First-principles data

[HSE06] ferroelectric lithium metaniobate, manganese atom occupying a niobium lattice site: shortest Mn–O separation, defect charge +2 = 1.87 angstrom, off-centre displacement of the Mn atom at charge +2 = 0.30 angstrom, shortest Mn–O separation, defect charge +1 = 1.80 angstrom, off-centre displacement of the Mn atom at charge +1 = 0.24 angstrom, shortest Mn–O separation, defect charge 0 = 1.80 angstrom, off-centre displacement of the Mn atom at charge 0 = 0.17 angstrom
[r2SCAN] HfZrO4 (P-1), Mn on Hf's site, an ordered alloy: shortest Mn–O separation, defect charge +2 = 1.78 angstrom, off-centre displacement of the Mn atom at charge +2 = 0.28 angstrom, shortest Mn–O separation, defect charge +1 = 1.85 angstrom, off-centre displacement of the Mn atom at charge +1 = 0.31 angstrom, shortest Mn–O separation, defect charge -2 = 2.07 angstrom, off-centre displacement of the Mn atom at charge -2 = 0.08 angstrom
[r2SCAN] tungstia (P2₁/c, No. 14), manganese at an interstitial site (remark: this charge state isn't settled): shortest Mn–O separation, defect charge +7 = 1.65 angstrom
[DD-RSH-CAM] ordered inverse spinel dizinc stannate (P4₁22, No. 91), manganese atom occupying a zinc lattice site, site 4a, first coordination shell 6 × O, average site–O distance 2.13 Å (remark: this charge state isn't settled): shortest Mn–O separation, defect charge +3 = 1.88 angstrom, off-centre displacement of the Mn atom at charge +3 = 0.10 angstrom, shortest Mn–O separation, defect charge +2 = 1.89 angstrom, off-centre displacement of the Mn atom at charge +2 = 0.10 angstrom, shortest Mn–O separation, defect charge +1 = 1.92 angstrom, off-centre displacement of the Mn atom at charge +1 = 0.08 angstrom